First-principles data

| compound | system | functional | remark | result |
|---|---|---|---|---|
| a-SiO2 (1 OH per 6 Si, Si36O75H6 supercell) | one H2O molecule, guest stationary in the most stable position of one cell, its centre 2.41 Å from the nearest atom of the empty glass, nearest guest–host pair O–H at 1.65 Å | r2SCAN+rVV10 | the glass is a bond-switching model | harmonic vibrational frequency of the guest's 7th highest mode with the glass atoms frozen 220 cm-1; harmonic vibrational frequency of the guest's 8th highest mode with the glass atoms frozen 160 cm-1; harmonic vibrational frequency of the guest's 9th highest mode with the glass atoms frozen 130 cm-1 |
| atomic N adsorbed on bare bixbyite Y2O3(111) | areal density of adsorbates: 0.52 nm⁻² | r2SCAN+rVV10 | - | Q_Bader(adsorbate), net -0.55 e; vacuum energy level shift on adsorption 0.18 eV; modulus of the adsorbate's Hirshfeld-projected spin magnetic moment 0.71 Bohr magnetons |
| tausonite (SrTiO3) | cobalt at an interstitial site (Co_i) | r2SCAN with HSE06 band edges | a lower state may be missing | ZPL energy for electron capture by the +3 charge state 1.89 eV; lattice relaxation energy for electron capture by the +3 charge state 0.83 eV; mean phonon energy ħω for electron capture at q = +3 73 meV; lower bound on the electron–phonon coupling strength (Huang–Rhys S) for electron capture at defect charge +3 11.3; classical energy barrier to non-radiative electron capture by the defect in charge state +3 0.35 eV; free-to-bound emission linewidth at 300 K (electron capture in charge state +3) 0.61 eV |
| [Co(H2O2)(O2)(H2O)4]⁺ cation in water | octahedral, quintet, ligand bound by 1 O and 1 OH, protonated at O and coordinated O; ligand, in any protonation state: peroxide | ωB97M-V/SMD//B3LYP-D4 with 12 explicit outer waters | a ligand is largely a radical, so the oxidation state is only formal | total IAO charge on the outer water molecules 0.39 e |
| Si(100)-(2×1), with one H on each dimer atom | etch step (*Si)2(*SiH)SiF + HF(g) → (*Si)(*SiH)SiF2 + *SiH (HF breaking the Si-Si back bond), 1.18 nm² cell | r2SCAN+rVV10 | - | Si-F separation at the saddle point (bond formed in the reaction) 1.95 angstrom; Si-H separation at the saddle point (bond formed in the reaction) 1.84 angstrom; F-H separation at the saddle point (bond broken in the reaction) 1.12 angstrom; Si···Si separation in the transition state, a bond that is broken 2.75 angstrom; lower bound on the imaginary frequency of the transition state 740 cm-1 |
| fluorinated wurtzite ZnO(10-10), with 11.9 F per nm² | surface Zn atom (bonded to 2 O and 2 F; 1.2 Å below the surface's top heavy atom; one of 4 alike) | PBEsol ΔSCF on r2SCAN+rVV10 geometries | its lab check passed, but had no case like this; the surface is metastable, as it has a lower form; its calibration, in a metal, may not carry over | Zn 2p3/2 photoelectron peak position on a vacuum-referenced binding-energy scale calibrated with one experimental line 1027.96 eV |
| monoclinic HfO2 | copper at an interstitial site (Cu_i), charge +2, spin 1/2, about Ci symmetry, nucleus: O with 1 Cu at 1.91 Å and 3 Hf at 2.15 to 2.21 Å, 1.91 Å from the atom with the most spin, mean of 2 alike | PBEsol on HSE06 geometries | - | isotropic ¹⁷O HFCC -34.0 MHz; A_dip(¹⁷O) (A∥ = A_iso + 2A_dip) -18.7 MHz; nuclear quadrupole coupling constant of ¹⁷O -3.67 MHz; spin-up minus spin-down electron count in the atom's Voronoi cell 0.112 electrons |
| reaction Mo(acac)* + H* → Mo* + Hacac* on Mo(321) | Hacac: acetylacetone (enol), acac: acetylacetonate | harmonic transition-state theory on rev-vdW-DF2 | this method missed its lab check on barriers; a much lower path may exist; only an estimate, as no saddle converged | log₁₀(k1/s⁻¹), forward step, per site with θ = 1 for each adsorbed reactant, T = 200 °C -14.3; log₁₀(k1/s⁻¹), forward step, per site with θ = 1 for each adsorbed reactant, T = 300 °C -9.3; log₁₀(k1/s⁻¹), forward step, per site with θ = 1 for each adsorbed reactant, T = 400 °C -5.7; log10 kb (s⁻¹ per site, unit coverages) at 300 °C 2.5 |